crystal, symmetry, system, functional, remark, result
RbGeSbBr6, "P312, trigonal", -, SevenNet-l3i5 (machine-learned potential), -, E_f -0.98 eV per atom
CaCN2 (calcium carbodiimide), "P6_3/mmc, hexagonal", -, DD-RSH-CAM, -, computed smallest valence-to-conduction band gap at the same k-point 6.101 eV
Nb6PdRh, Pm-3, -, PET-OMAD-S (machine-learned potential), -, polycrystalline shear modulus in the Voigt-Reuss-Hill approximation 71.66 GPa; modulus of elasticity (Hill average) 189.8 GPa; max. Γ phonon freq. (computed cell) 251.3 1/cm; ΔH_mix relative to Nb3Rh (Pm-3n) and Nb3Pd (Pm-3n) 1.511 meV/atom; isotropic Poisson ratio (VRH) 0.325; longitudinal acoustic velocity (polycrystalline average) 5.397 km/s
Hf2GaSb3, P-4m2, at 4.5 GPa, HISS, without LO-TO splitting, maximum zone-center phonon frequency (no LO-TO splitting) 217 1/cm